Computed values

DFT (r2SCAN) gives the (211) surface of Na2HgCd2Te4 (space group C2/c) a surface energy per unit area of 0.28 J m⁻².

DFT (r2SCAN) predicts that Cu2SiO3 (space group Cmc21, no. 36) has a ρ of 4.19 g/cm³, a decomposition energy (negative if stable) of 135 meV/atom and a cohesive energy of 5.13 eV/atom.

the study of a defect (r2SCAN+rVV10, against HSE06's band edges) predicts that interstitial H in CuAu2TaTe4 (space group Pma2) has a formation energy of the defect with the Fermi level at mid-gap, under growth conditions that favour it of 1.41 eV.

DFT (r2SCAN) gives Cu15Sb4BTe20 (space group I-4, no. 82) a V/N of 26.9 Å³/atom.

r2SCANh predicts that Cu23ZnThAs7S32 (space group Cm, no. 8) has a calculated E_gap of 0.84 eV.

DFT (r2SCAN) predicts that InAl2As3 (space group Cmc21, no. 36) has a V/N of 24.5 Å³/atom.

DFT (r2SCAN) gives Sc2Ti11Mo8Pt3B24 (space group Pmmm) (element: Pt) a surface energy of the most stable facet and termination of 1.61 J m⁻², a work function of the most stable termination of the lowest-energy surface of 4.97 eV and a proportion of platinum on the lowest-energy crystal face as viewed from above of 82 %.

DFT (r2SCAN) predicts that Mg2Ti3Pd17Au6 (space group P-1, no. 2) has a ρ of 12.18 g/cm³, a decomposition energy (negative if stable) of 26 meV/atom, a cohesive energy of 4.31 eV/atom and a DOS at EF of 0.44 per eV per atom.

DFT (r2SCAN) predicts that Cr2B9P13 (space group P3m1, no. 156) has a modulus of rigidity of 149 GPa and a Young modulus of 342 GPa.

DFT (r2SCAN) predicts that BaEr3Ir7Si7 (space group P4/nmm, no. 129) (remark: 4f moments left out) has a magnetic moment per atom of 0.00 μB per atom.

r2SCAN+rVV10 gives Rh2O3(III)-type diindium trioxide a ρ of 7.42 g/cm³, a decomposition energy (negative if stable) of 24 meV/atom and a cohesive energy of 4.65 eV/atom. When In2O3 (Ia-3) is measured, the cohesive energy is 4.46 eV per atom (heats of formation). When In2O3 (bcc, Ia-3) is measured, the density is 7.18 g/cm³.

DFT (r2SCAN) gives the LuNi(150) surface (space group Cmcm, no. 63) (non-spin-polarized) a vacuum work function of 3.23 eV.